Computed values

With r2SCAN, we obtain for monoclinic Zn3AsTe2 (#9) a bulk modulus of 53 GPa.